At the ωB97X-D3(BJ) level, gaseous TeH(NEt2) (name: (diethylamido)hydridotellurium) shows a distance from the tellurium centre to a ligand hydrogen atom of 1.670 angstrom, a d(Te–N) of 2.003 angstrom and a ∠H–Te–N of 99 °.